Computed values

| Formula | Space group | Case | Method | Remark | Result |
|---|---|---|---|---|---|
| V_O + 2 H near the a-Al₂O₃/a-InGa₃Zn₂O₈ interface | - | 4.9 angstroms inside the InGa₃Zn₂O₈ (amorphous) from interface 1 | HISS | one site in one model; the glass itself may hold the carrier; the passivant doesn't stay bonded at the defect; a nearby site is lower; a lower state of another sort isn't counted; includes a wider rearrangement of the stack; an unsure charge correction; the same calculation in HSE06 missed its lab check | Fermi level above the amorphous InGa₃Zn₂O₈ VBM at which charge states +4 and +3 have equal formation energy 3.36 eV |
| dissociation of gaseous SiFI₂⁺ into SiI₂ and F⁺ | - | - | ωB97M-V//ωB97X-D3(BJ) | not checked against measurements | dissociation energy D_0 14.51 eV |
| Ru(0001) with 1 ML of H in fcc sites | - | N atom (in C6H19N2Si, which has no bond to the surface; bonded to H, 2 C and Si) of reacted SiMe2(NMe2)2 (turned into C6H19N2Si (with H from the slab, with no bond to the surface)), surface coverage 0.99 nm⁻² | PBEsol ΔSCF on r2SCAN+rVV10 geometries | its lab check passed, but had no case like this; other products may be lower; the hole is probably overscreened in this small cell; a charge-transfer final state, so the main line may lie higher | binding energy of the N 1s photoemission line (zero at the Fermi level, calibrated using one measured line) 401.81 eV |
| N occupying the oxygen site in a-InGaZnO₄ | - | parent site O, CN = 4: Zn (1.91 Å), In (2.16, 2.16, 2.29 Å) | r2SCAN | a learned potential made the glass; not checked against measurements, and a related check on crystals missed; a single hole may be bound too weakly; one site in one model | effective correlation energy U_eff 0.54 eV |
| Si | Fd-3m | cleavage through a sheet of Ge on Si sites in the (110) plane, 1.19 Ge per nm² or 1 per 4 primitive cells of the plane, neutral cell, cut between atomic planes 1.92 Å apart | r2SCAN | on a k-mesh that may miss the band edges | theoretical E_g with the two halves rigidly pulled apart by 0.25 Å 0.74 eV; theoretical E_g with the two halves rigidly pulled apart by 0.45 Å 0.68 eV; theoretical E_g with the two halves rigidly pulled apart by 0.65 Å 0.54 eV; theoretical E_g with the two halves rigidly pulled apart by 0.72 Å 0.48 eV; theoretical E_g with the two halves rigidly pulled apart by 0.9 Å 0.31 eV; theoretical E_g with the two halves rigidly pulled apart by 1.4 Å 0.00 eV |
| HfZrO4 | Pc | Zn on Hf's site, polar orthorhombic phase, Hf and Zr in alternate (001) planes, charge -2, atom: Zr with 7 O at 1.98 to 2.27 Å, 3.5 Å from the defect | PBEsol ΔSCF on r2SCAN geometries | such values missed their lab check, which had only other elements | Zr 3d XPS chemical shift relative to the defect-free host -0.45 eV |
| CH₂-bridged OSG (SiCOH) with CH₂ at 25% of the bridging sites (modeled as Si₃₂C₁₆O₄₈H₃₂) | - | one NO molecule, deepest energy well in a single cell, centered 2.3 Å from the closest atom of the undisturbed matrix, with a closest contact of 2.57 Å between N and H | rev-vdW-DF2 on r2SCAN+rVV10 geometries | not checked against measurements; the glass is a bond-switching model; the search can miss sites where the gas takes an electron or reacts | insertion energy (from the gas phase, negative when bound) -0.26 eV |
| fluorinated m-HfO₂(1̄11) slab with 18.3 F atoms per nm² of surface | - | surface F atom (bonded to Hf; 0.5 Å below the adsorbate-free surface's top heavy atom) beside intact adsorbed MoO2Cl2, surface coverage 0.76 nm⁻² | PBEsol ΔSCF on r2SCAN+rVV10 geometries | its lab check passed, but had no case like this; the surface is metastable, as it has a lower form; a bond of the surface opens | binding energy E_b of the fluorine 1s level with respect to the vacuum level of the surface without adsorbates (calibrated to one measured line) 691.04 eV |
| clean tungsten (110) surface | - | reaction Hf(MeCp)2Me(OMe) → C14H19HfO* + H* (by C-H scission; Hf(MeCp)2Me(OMe) = methoxo(methyl)bis(methylcyclopentadienyl)hafnium) at a full inhibitor layer of pyridine (bound by pyridine → C5H4N* + ½ H2; 4.7 per nm²), surface cell area 1.48 nm² | rev-vdW-DF2//r2SCAN+rVV10 | not checked against measurements; a product has no bond to the surface, and might desorb; the inhibitors move aside, over an unknown barrier | ΔE_rxn (separated reactants → adsorbed products) 0.51 eV |
| amorphous Al2O3 with 7.2 OH per nm² | - | MoOF4 adsorbed, 1.11 nm² cell, gas at 10 Pa | transition-state theory on r2SCAN+rVV10 | not checked against measurements; one patch of a glass that a learned potential made; the reference surface relaxed to a lower form; the slab has a lower form | log10(equilibrium coverage) of the molecularly adsorbed species at 250 °C, as a fraction of sites and with reactions neglected 0.0 |
| gas-phase reaction GeMe3(OSiH3) → GeMe3 + OSiH3 | - | - | a collision-limit estimate on CCSD(T)//PBE0-D3(BJ) | not checked against measurements | upper bound on log10(k∞/s⁻¹) at 200 °C -34.3; upper bound on log10(k∞/s⁻¹) at 300 °C -25.1; upper bound on log10(k∞/s⁻¹) at 400 °C -18.6 |
| Sc in place of Al paired with O in place of N at the 180° domain wall on (21-30) in wurtzite AlN | - | an IDB* with a kink every 2½ cells, whose step moves those kinks, charge +1, defect at (0.333, 0.667, 0) and (0.667, 0.333, 0) of the non-polar parent's cell, one defect per 82 Å² of wall | HSE06 on r2SCAN+rVV10 geometries | not checked against measurements | domain-wall motion barrier without the defect, for the same wall area 1.011 eV |
| MoF₅ surface species on an MoSi₂(112) slab (tetragonal, Si-terminated) | - | - | RPBE//rev-vdW-DF2 | the same calculation in rev-vdW-DF2 missed its lab check on binding energies | adsorption Gibbs free energy ΔG_ads(T, p) at T = 200 °C and p = 10 Pa, harmonic approximation -0.30 eV; adsorption Gibbs free energy ΔG_ads(T, p) at T = 300 °C and p = 10 Pa, harmonic approximation -0.01 eV; adsorption Gibbs free energy ΔG_ads(T, p) at T = 400 °C and p = 10 Pa, harmonic approximation 0.28 eV |
| gaseous YCl2(OMe) | - | name: dichloro(methoxo)yttrium | ωB97M-V without VV10//ωB97X-D3(BJ) | not checked against measurements | isotropic static electronic polarizability 12.3 Å3 |
| Si₃N₄ on the polar planes of GaN | - | Si atom (bonded to 1 H at 1.47 Å and 3 N at 1.69 to 1.74 Å; 5.1 Å into the amorphous Si3N4 from the interface at the N face (000-1) of GaN) in a stack | HSE06 | one small model of the interface | ground-state intrinsic atomic orbital (IAO) charge on the silicon atom 1.24 e |
| aqueous-phase scission of the germanium–oxygen bond in GeCl(OH)₂-OGeH₃ (a molecular model for GeO₂) by the F⁻ ion | - | 3 added explicit waters, c(etchant) = 1 mol/L, along the associative path | ωB97M-V/C-PCM//B3LYP-D4 | this method missed its lab check | Gibbs energy ΔG at 25 °C of the third intermediate (an adduct) referenced to infinitely separated reactants -0.5 kJ mol⁻¹; ΔG(isolated reactants → Ge–O cleavage TS4) at 25 °C 12.6 kJ mol⁻¹; ΔG(separated reactants → product complex) at 25 °C -20.3 kJ mol⁻¹ |
| the gas-phase reaction Co2Cl4 → 2 CoCl2 | - | - | rev-vdW-DF2//PBE0-D3(BJ) | not checked against measurements; a ground state's spin is unsure | dissociation enthalpy ΔH_diss at 298 K 111.1 kJ mol⁻¹ |
| interstitial H in the near-interface region of a pseudomorphic Al₀.₂₅Ga₀.₇₅N/GaN(0001) heterostructure | - | 2.7 Å into the GaN from interface 1, the Ga face, (0001), of GaN against Al0.25Ga0.75N, bonded to 1 Ga + 1 N at charge +1, bonded to 3 Ga at charge -1, Fermi level at the VBM of GaN, against H2 molecules | HISS | one site in one model; not checked against measurements | formation energy for a defect charge of +1 -1.13 eV; formation energy for a defect charge of 0 3.13 eV; formation energy for a defect charge of -1 5.55 eV |
| the gas-phase reaction Co(nacnac)3 → Co(nacnac)2 + nacnac | - | nacnac: N,N'-dimethyl-2,4-pentanediiminato | a collision-limit estimate on ωB97M(2)//PBE0-D3(BJ) | not checked against measurements; the functionals disagree widely; far from the other functionals | upper bound on log10(k∞/s⁻¹) at 200 °C 0.1; upper bound on log10(k∞/s⁻¹) at 300 °C 4.4; upper bound on log10(k∞/s⁻¹) at 400 °C 7.4 |
| Hf-Au compound HfAu₃ | Pmmn | setting with a shortest and b longest | r2SCAN | - | length of lattice vector a 4.823 Å; cell length b 6.061 Å; unit-cell edge length c 4.916 Å |
| amorphous Ga-Zn oxide (Ga:Zn = 1:5) | - | Zn atom (neighbours O at 1.93, 1.97 and 2.03 Å; nearest metal Zn at 2.80 Å; 1.5 Å from the defect) with the most spin in its sphere at an O vacancy (charge +1; the missing O was bonded to 4 Zn; nearest metals Zn at 1.5 Å, Zn at 2.0 Å, Zn at 2.0 Å, Zn at 2.9 Å and Zn at 3.5 Å) | HSE06 on r2SCAN geometries | a learned potential made the glass; this form is never the stable one in HSE06 | N_s↑ − N_s↓ in the atom's PAW sphere 0.036 electrons; n_p↑ − n_p↓ within the atomic PAW sphere 0.046 electrons; d-orbital spin population in the atom's PAW sphere 0.012 electrons |
| Cu2O | Pn-3m | Na on Cu's site next to interstitial H, charge 0, C1 but nearly Cs symmetry, local vibrational mode: the 3rd highest of 3 | PBEsol at r2SCAN's lattice | - | harmonic vibrational frequency 768 cm⁻¹ |
| a-In–Ga–Zn–O with cation ratio In:Ga:Zn = 2:2:1 | - | O atom (bonded to 2 In and 1 Ga at 1.94 to 2.14 Å), melt-quench model no. 4, without defects | r2SCAN | such values missed their lab check; a learned potential made the glass | ¹⁷O C_Q 4.82 MHz; EFG asymmetry parameter η 0.87 |
| bixbyite diindium trioxide | Ia3̄ | Ni substituting for In, 6-coordinate In site, mean In–O bond length 2.18 Å, spin-only moments 0 μB (charge +1) and 1 μB (charge 0) | r2SCAN | such values missed their lab check | reorganization energy in charge state +1, from the optimized geometry of charge state 0 0.85 eV; Huang–Rhys S of the final charge state +1 after a vertical transition at the geometry of charge state 0 19; effective harmonic phonon energy of the q = +1 potential energy curve in the +1/0 configuration coordinate diagram 40 meV; reorganization energy in charge state 0, from the optimized geometry of charge state +1 0.88 eV; Huang–Rhys S of the final charge state 0 after a vertical transition at the geometry of charge state +1 22; effective harmonic phonon energy of the q = 0 potential energy curve in the +1/0 configuration coordinate diagram 35 meV |
| bare Cu(111) against SiOCH (modelled by methylated amorphous SiO₂ with 2.8 Si-CH₃ and 1.4 OH per nm²) | - | initial uptake of bis(ethylcyclopentadienyl)ruthenium after the inhibitor 1-hexyne (100 Pa; a layer with a one-molecule gap in each cell wherever it stays), precursor partial pressure 10 Pa | transition-state theory on optB88-vdW//r2SCAN+rVV10 (no better than guessing on published processes) | r2SCAN+rVV10 missed its lab check on sticking probabilities; first steps on ideal surfaces, not a film's selectivity; one patch of a glass that a learned potential made; the limits are for a further step that takes 1 s or no time; the slab may have a lower form; this approach missed its lab check on selectivity; uptake on Cu(111) is rough; uptake on SiOCH may be too high | lower limit of log10 of the uptake-rate ratio Cu(111)/SiOCH at 150 °C 9.4; upper limit of log10 of the uptake rate on Cu(111) over that on SiOCH at 150 °C 18.1 |
| isolated neutral Sn–W atom pair | - | most stable electronic state found | scalar-relativistic r2SCAN | - | ΔE from the lowest to the next-lowest electronic configuration found at R = 1.6 Å 0.01 eV; ΔE from the lowest to the next-lowest electronic configuration found at R = 1.8 Å 0.92 eV; ΔE from the lowest to the next-lowest electronic configuration found at R = 2 Å 0.43 eV; ΔE from the lowest to the next-lowest electronic configuration found at R = 2.2 Å 0.04 eV; ΔE from the lowest to the next-lowest electronic configuration found at R = 2.4 Å 0.37 eV |
| MoO2Cl2 adsorbed on hydroxylated rutile SnO2(110), with 4.7 terminal OH and 4.7 bridging OH per nm² | - | coverage 0.78 per nm², intact | RPBE-D3//r2SCAN+rVV10 | not checked against measurements; depends on the slab's thickness | E_ads (negative for stable adsorption) -0.47 eV |
| the gas-phase dissociative ionization e⁻ + MoO2(OH) → MoO2⁺ + OH + 2 e⁻ | - | - | ωB97M-V//ωB97X-D3(BJ) | not checked against measurements | thermochemical threshold at 0 K 13.48 eV |
| antipolar Pbca-HfO₂ with 6.25% of the host cations replaced by aluminum and 1.56% of the oxygen sites left vacant to compensate | - | epitaxially strained to the (111) plane of the polar phase at -1% biaxial strain, in its own lowest-energy orientation, single Hf₃₀Al₂O₆₃ SQS | HSE06 on r2SCAN+rVV10 geometries | not checked against measurements | highest occupied energy level vs. that of the ferroelectric Pca2_1 film, aligned on the anions 0.09 eV; conduction band edge relative to that of the polar Pca21 film, with levels aligned at the anions -0.15 eV |
| NbOI₂-type monolayer NbOI₂ | - | at -2% strain along the metal-oxygen chain axis with the other axis held, in a form with no polar shift, on the polar form's lattice | LDA | not checked against measurements; it has no polar well | energy relative to the polar phase 0.0 meV per 8-atom cell |
| dipalladium silicide | P6̄2m | Si excess of 0.2 at.% | PBEsol + transition-state theory with r2SCAN vibrations | the same calculation in r2SCAN missed its lab check on diffusion in compounds; a lower path may exist; the crystal distorts easily, so it may depend on the cell | Arrhenius activation energy of the basal-plane mass-transport diffusion coefficient of Si (not the tracer coefficient) at 300 °C 2.57 eV |
| nickel disilicide | Fm3̄m | N substituting for Ni in an off-center position | PBEsol + defect scattering theory | not checked against measurements; the real crystal may never be dilute in its defects | dilute-limit defect resistivity per at.% 32.6 μΩ cm per at.% |